| formula | system | functional | remark | quadrupole coupling C_Q of ¹⁷O [MHz] |
|---|---|---|---|---|
| InGaZnO₄ (amorphous, low density, 5.53 g/cm³) | O atom (bonded to 1 In and 2 Ga; 2.98 Å from the defect) at an O vacancy holding one H (charge +1; as H on metal; the missing O was bonded to 1 Ga and 2 Zn; nearest metals Ga at 1.7 Å, Zn at 2.0 Å, Ga at 3.0 Å, Zn at 3.1 Å and Ga at 3.7 Å) | HSE06 on r2SCAN geometries | such values missed their lab check; a learned potential made the glass | 5.28 |